We ran DFT-r2SCAN on Al6Rh5Ni in Immm and found that its shortest Ni–Al bond length is 2.54 Å and its shortest Rh–Al bond length is 2.56 Å.
When PmTb3N4 in P2/c is calculated with r²SCAN shifted to the HSE06 gap, the long-wavelength refractive index is 3.33, the high-frequency relative permittivity is 11.1, the refractive index at 589 nm is 2.82, the optical anisotropy Δn in the long-wavelength limit is 0.014, the birefringence value (Δn) at λ = 589 nm is 0.016 and the photon energy hν at the 1 per micron onset of direct absorption is 0.94 eV.
We ran DFT-HSE06 on Ba2BiBr in R-3m and found that its theoretical energy band gap is 1.30 eV.
When WP in P-6m2 is calculated with DFT-r2SCAN, the 5d orbital population per W atom (occupied states) is 5.3, the normalized first moment of the occupied W 5d projected density of states about E_F is -3.82 eV, the 3p orbital population per P atom (occupied states) is 3.5 and the normalized first moment of the occupied P 3p projected density of states about E_F is -5.51 eV.
When Ti2(PO4)2(SeO4) in Cc is calculated with DFT-r2SCAN, the 3d orbital population per Ti atom (occupied states) is 1.9, the band center ε_3d − E_VBM of occupied Ti states is -3.89 eV, the 3p orbital population per P atom (occupied states) is 1.0, the band center ε_3p − E_VBM of occupied P states is -5.03 eV, the 4p orbital population per Se atom (occupied states) is 1.3 and the band center ε_4p − E_VBM of occupied Se states is -6.25 eV.
When Ir3RhSr2As4 in P-4m2 is calculated with DFT-r2SCAN, the density of states at the Fermi energy is 0.42 per eV per atom.
We ran r²SCAN shifted to the HSE06 gap on AgSbF4 in I4_1md and found that its photon energy hν at the 1 per micron onset of direct absorption is 4.09 eV, its theoretical absorption onset relative to the band gap is 0.58 eV, its photon energy hν at the 10 per micron onset of direct absorption is 4.48 eV, its 589 nm absorption coefficient due to k-conserving transitions is 0.00 per μm and its theoretical maximum power conversion efficiency of a 0.5 μm thick solar cell from direct absorption is 0.0 %.
When Ga3IrRh2 in P4/mmm is calculated with DFT-r2SCAN, the resistivity–mean free path product along the worst axis is 19.1 ×10⁻¹⁶ Ω m².
When Ga3Pd2Sc3 in P-62m is calculated with DFT-r2SCAN, the energy width ΔE of the hyperbolic window is 0.00 eV and the mean interband ε″ (800–2500 nm) is 42.
We ran DFT-r2SCAN on Rb2PuTa2O7 in I4/mmm and found that its theoretical energy gap including spin-orbit interaction is 0.00 eV.
We ran DFT-r2SCAN on ZnRhZrMg in F-43m and found that its ε_2 at 3 eV excluding the intraband (Drude) term is 16 and its ε_2 at 5 eV excluding the intraband (Drude) term is 8.8.
When V3Rh3Pd2 in Pmmm is calculated with DFT-r2SCAN, the 3d orbital population per V atom (occupied states) is 3.8, the normalized first moment of the occupied V 3d projected density of states about E_F is -2.04 eV, the 4d orbital population per Rh atom (occupied states) is 8.3, the normalized first moment of the occupied Rh 4d projected density of states about E_F is -3.01 eV, the 4d orbital population per Pd atom (occupied states) is 9.1 and the normalized first moment of the occupied Pd 4d projected density of states about E_F is -3.97 eV.